MgCdZnO3 (space group Cm)
functional: GGA-PBEsol
formation energy: -1.71 eV/atom

Ir2Pd (space group I4/mmm, no. 139), Ag_Ir, (001)-oriented, in-plane biaxial strain of -0.8%, 1 of 18 sites doped
functional: GGA-PBEsol
lattice constant a: 2.699 Å
lattice constant c: 11.70 Å
mean distance from the doped site to its 12 nearest neighbours: 2.727 Å
change in volume per atom: 0.442 %

rock-salt NbC (space group Fm-3m), neutral C interstitial, 32-atom cell, Nb-rich
functional: PET-MAD-S 1.6 (machine-learned potential)
formation energy: 5.47 eV

PtNi2 (space group Immm)
functional: GGA-PBE
magnetic moment: 0.56 μB/atom

ordered GaAs0.5Sb0.5 (space group P3m1, no. 156), Ge_Sb, 1/9 substitution
functional: r2SCAN meta-GGA
substitution energy: 0.46 eV

anhydrite (CaSO4), (1 0 0) slab, d_slab = 7.0 Å
functional: PBE0@PBE
calculated smallest direct gap: 8.313 eV

Mg3Cd3TeS5 (space group P31m)
functional: DFT-LDA
hole mass (harmonic mean over directions): 0.423 m_e

(1 1 1)-oriented Cu2O surface (space group Pn-3m, no. 224), d_slab = 9.7 Å
functional: HSE06 hybrid DFT
calculated smallest direct gap: 1.924 eV
experiment: bulk Cu2O (Pn-3m): band gap = 2.0 eV (0 K)

Ti3Nb3Al2C4 (space group P-3m1), Sc substituting for Nb (3-fold site), 16.7% Sc
functional: GGA-PBE
lattice constant a: 3.116 Å
lattice constant c: 19.02 Å
mean distance from the doped site to its 3 nearest neighbours: 2.206 Å
change in volume per atom: 1.320 %

(0 0 1)-oriented W2MoSi6 surface (space group C222, no. 21), d_slab = 19.9 Å
functional: GGA-PBE
surface energy: 1.97 J/m2

PdNiSi (space group P31m, no. 157), V_Si⁰ (next to 6 Ni and 3 Pd), 27-site supercell
functional: GGA-PBE
density of states within about 0.4 eV of the Fermi level: 0.467 states/eV per atom

ScIn2AlO6 (space group R3, no. 146)
functional: HSE06 hybrid DFT
calculated widest gap near the Fermi level: 4.513 eV
calculated gap between filled and empty levels: 4.513 eV

Pb5S4Se (space group R-3m), (11-20) surface, 8.6 Å film
functional: r2SCAN meta-GGA
remark: doubtful: it includes the strain energy of another functional's geometry
surface energy: 0.32 J/m2

(10-10)-oriented Ga3PAs2 surface (space group P63mc, no. 186), d_slab = 10.2 Å
functional: HSE06@PBE
calculated band gap: 1.70 eV

FePtNi6 (space group Fm-3m)
functional: PET-OMat-S (machine-learned potential)
bulk modulus: 185 GPa

Ge3Sn (space group P-3m1), (10-10) surface, 7.2 Å film, hydrogen-capped
functional: PBE+D3(BJ)
calculated smallest direct gap: 0.656 eV

monoclinic LaTaO4 (space group P21/c), neutral O vacancy (site 4 of 4), 24-atom cell, from the pure elements
functional: GGA-PBE
formation energy: 6.34 eV

(11-20)-oriented ordered KSnAs0.5Sb0.5 surface (space group P3m1, no. 156), d_slab = 8.7 Å
functional: GGA-PBE
calculated smallest direct gap: 0.660 eV

In3Al2As4Sb (space group R3m), (11-20) surface, 6.5 Å film
functional: PBE+D3
ionization potential: 4.90 eV

ordered In0.5Al0.5P0.75As0.25 (space group Cm, no. 8), V_P⁰ (next to 1 Al and 3 In), +0.5% biaxial strain in the (001) plane of the ordered structure, 48-atom supercell, referenced to the pure elements
functional: PET-OMat-S+D3(BJ) (machine-learned potential)
formation energy: 2.52 eV

Si2CGe (space group P3m1), neutral Si-on-Ge antisite (site 2 of 2), 32-atom cell, from the pure elements
functional: r2SCAN meta-GGA
formation energy: -0.27 eV

(1 0 0)-oriented SnGeSi surface (space group C2/m, no. 12), H-terminated 12.4 Å slab
functional: GGA-PBEsol
surface energy relative to the bulk and H2 molecules: 0.451 J/m²

(11-20)-oriented ordered Ga0.2Al0.8P0.2Sb0.8 surface (space group R3m, no. 160), d_slab = 4.3 Å
functional: GGA-PBEsol
mean distance to the nearest neighbour: 2.525 Å
distance between the film's outermost nuclei: 2.889 Å
shortest distance between two atoms: 2.303 Å

tetragonal HfO2
functional: HSE06@PBE
calculated band gap: 6.36 eV
experiment: HfO2 (phase not stated): band gap = 5.65 eV (300 K)

(1 0 0)-oriented Ag surface (space group C2/m, no. 12), d_slab = 8.8 Å
functional: SCC-DFTB (tight binding)
calculated band gap: 0.00 eV
experiment: bulk Ag (Fm-3m): band gap = 0 eV (a metal, no gap)

(0 1 0)-oriented B33 ZrNi surface, d_slab = 14.8 Å
functional: DFT-LDA
calculated band gap: 0.00 eV
experiment: bulk ZrNi (CrB type, Cmcm): band gap = 0 eV (a metal, no gap)

H4CdZnO4 (space group P2/m), neutral H vacancy (site 2 of 2), 30-atom cell
functional: r2SCAN+D3(BJ)
mean outward shift of the defect site's first shell of neighbours: 0.058 Å
largest shift of a host atom: 0.827 Å

ordered AlP0.5As0.5 (space group P-4m2, no. 115), V_Al⁰, 32-atom cell, μ_i = μ_i(pure element)
functional: PET-OMat-S+D3(BJ) (machine-learned potential)
formation energy: 4.64 eV

ordered Cd0.5Zn0.5Te0.25Se0.75 (space group R3m, no. 160)
functional: DFT-LDA
highest zone-centre vibration of the computed cell: 227.1 cm⁻¹

ordered Si0.25Ge0.75 (space group P-4m2, no. 115), V_Si⁰, 32-site supercell
functional: r2SCAN+rVV10
remark: doubtful: the moment doesn't fit the electron count, so bands are partly filled on this k-mesh
net spin moment of the cell: 0.664 μB
largest spin moment on one atom: 0.038 μB

ordered Mg0.5Zn0.5SiO3 (space group C2/c, no. 15)
functional: mBJ
remark: doubtful
hole mass (harmonic mean over directions): 6.088 m_e

K2Na2H4SeS3 (space group Cm)
functional: GGA-PBE
volume: 22.0 Å³/atom